First-principles data

SCAN+rVV10 run on Cd₄SSe₃ (#38) finished: theoretical energy gap = 0.96 eV
hybrid DFT (HSE06) run on W₂SeTe₃ (#8) finished: theoretical energy gap = 1.27 eV
r²SCAN+rVV10 run on Y3Pd2Zn (P-3m1) finished: theoretical energy gap = 0.00 eV
hybrid DFT (HSE06) run on W₃Cr₂ (#123), (0 0 1)-oriented surface, 7.6 Å thick film finished: theoretical energy gap = 0.00 eV
DFT (LDA) run on Ti₆Bi₂P, (10-10) surface slab, film thickness ~12 Å, plane indexed on the ordered lattice, Sc replacing the outermost Ti atoms finished: theoretical energy gap = 0.00 eV
HISS run on YScAuAg (#216), (1 1 0)-oriented surface, 4.9 Å thick film finished: theoretical energy gap = 0.00 eV
HISS run on HfAu (#51) (remark: doubtful: it relaxed to a cell whose proportions differ from the given one's by over 8%) finished: theoretical energy gap = 0.00 eV
DFT (r2SCAN) run on TaN (#109), (1 1 0)-oriented surface, 17.4 Å thick film finished: theoretical energy gap = 0.49 eV [experiment: bulk TaN (ε, hexagonal, P-62m): band gap = 0 eV (a metal, no gap)]
HISS run on CaRh₂GaSi (#129), (1 0 0)-oriented surface, 4.1 Å thick film finished: theoretical energy gap = 0.00 eV
HISS run on IrAuSn₄ (#123), (1 0 1)-oriented surface, 3.8 Å thick film finished: theoretical energy gap = 0.00 eV
HSE12s run on SrCa₃Cu₂Sb₂ (#115) (remark: doubtful: the gap is so narrow that the bands may be crossed or inverted) finished: theoretical energy gap = 0.13 eV
hybrid DFT (HSE06) run on NbPdSi (Pnma), (110) surface, 9.7 Å film finished: theoretical energy gap = 0.00 eV